formula & symmetry & case & functional & remark & result \\
\hline
an O vacancy in amorphous In-Ga oxide (In:Ga = 1:2) & - & 180-atom sample no. 3, Fermi level at the conduction band minimum, against ½O2 & HSE06 (relaxed in HSE06) & a learned potential made the glass; not checked against measurements & formation energy at the most stable site (charge +2) 2.59 eV; formation energy at the most stable site (charge 0) 2.81 eV \\
aqueous conversion of [Cd(C3H3N2)(H2O)5]⁺ (octahedral, singlet, ligand bound by 1 ring N) to [Cd(C3H4N2)(OH)(H2O)3]⁺ (square pyramidal, singlet, ligand bound by 1 ring N, protonated at ring N) & - & balanced by liquid water; ligand, in any protonation state: pyrazole & ωB97M-V/SMD//B3LYP-D4 with no outer waters & not checked against measurements & standard Gibbs energy change at 25 °C 1.4 kJ/mol \\
gaseous TaF3(NH2) & - & name: amidotrifluorotantalum & ωB97M-V without VV10//ωB97X-D3(BJ) & not checked against measurements & mean static electronic polarizability 7.54 Å³ \\
isolated system of one neutral platinum atom and one neutral mercury atom & - & lowest electronic state found, unrestricted calculation & scalar-relativistic r2SCAN & - & net number of unpaired spins (1.3 Å apart) 0.00; net number of unpaired spins (1.4 Å apart) 0.00; net number of unpaired spins (1.5 Å apart) 0.00; net number of unpaired spins (1.6 Å apart) 0.00; net number of unpaired spins (1.8 Å apart) 0.00; net number of unpaired spins (2 Å apart) 0.00 \\
reaction Rh(acac)(CO)2* + H* → Rh(CO)2* + Hacac* on Rh(211) & - & Hacac: acetylacetone (enol), acac: acetylacetonate & harmonic transition-state theory on RPBE//rev-vdW-DF2 & - & log10 of the forward rate constant in s⁻¹ (200 °C, per site at unit coverages) 6.0; log10 of the forward rate constant in s⁻¹ (300 °C, per site at unit coverages) 7.2; log10 of the forward rate constant in s⁻¹ (400 °C, per site at unit coverages) 8.1; log10 of the backward rate constant in s⁻¹ (300 °C, per site at unit coverages) 7.6 \\
amorphous InGaZnO4 cooled from the melt at 270 K/ps & - & O atom (bonded to 1 In, 1 Ga and 1 Zn; 2.75 Å from the defect) at an O vacancy holding one H (charge -1; as H on metal; the missing O was bonded to 1 In, 1 Ga and 2 Zn; nearest metals Zn at 1.7 Å, Zn at 1.8 Å, Ga at 1.8 Å, In at 2.6 Å and Zn at 3.3 Å) & r²SCAN & not checked against measurements; a learned potential made the glass; it may ionize in a larger cell; metals trap two of the electrons, and in HSE06 such forms are almost never as stable as charge +1; without the cell's charged background, about 0.2 eV higher per unit of positive charge; with the core hole its sign may differ & initial-state O 1s binding-energy shift (relative to its element's mean in the defect-free film) 0.08 eV; initial-state O 1s binding-energy shift (relative to the same atom without the defect) -0.15 eV \\
(101)-oriented SiO2 in the alpha-cristobalite phase with 4.9 surface F atoms per nm² & - & etch step (*O)2SiF2 + CHF3(g) → (*O)SiF3 + *OCHF2 (CHF3 breaking the Si-O back bond; once the site has reacted with 1 HF), in-plane cell area of 1.63 nm² & r2SCAN+rVV10 & - & Si-F distance at the transition state (a bond that the reaction forms) 1.67 Å; O-C distance at the transition state (a bond that the reaction forms) 2.36 Å; F-C distance at the transition state (a bond that the reaction breaks) 2.40 Å; Si-O distance at the transition state (a bond that the reaction breaks) 1.72 Å \\
Ta(NH3)I5 adsorbed on N-terminated ε-TaN(10-11) & - & - & rev-vdW-DF2 & this method missed its lab check; some starts fell apart, so it may be short-lived & formation energy (against Ta(s), HI(g), NH3(g) and H2(g)) -7.83 eV \\
Ta & #229 & Cu diffusing by the vacancy mechanism, substituting for Ta, as a complex with a vacant Ta site & r²SCAN & not checked against measurements & migration barrier (in all three dimensions) 1.17 eV; top of the highest hop in which the guest moves (above the lowest guest-vacancy pair) 1.17 eV; solute-vacancy binding energy (positive if they attract) 0.41 eV \\
Rh_2 cluster on Si(111):H with each top-layer Si atom bonded to one H & - & lowest-energy configuration found, surface reaction allowed & r2SCAN+rVV10 & this method missed its lab check; it reacts with the surface, and a lower structure may well be missing & binding energy per atom against isolated adatoms (positive if bound) 0.02 eV; energy per atom relative to the bulk metal 1.19 eV; binding energy per atom against free atoms (positive if bound) 4.60 eV \\
bixbyite Y2O3 & - & interstitial H atom (H_i) & DD-RSH-CAM & a lower state may be missing; this method missed its lab check & highest stable charge 1 e; lowest stable charge -1 e \\
single Ga atom on freestanding 1T-TiS2 monolayer with one S vacancy in the top S layer & - & saddle-point geometry for through-sheet diffusion & r2SCAN+rVV10 & - & height above the sheet's mid-plane -1.26 Å; Bader charge of Ga 0.63 e; shortest Ga-S distance 2.18 Å; shortest Ga-Ti distance 2.66 Å; deformation energy of the sheet 2.26 eV \\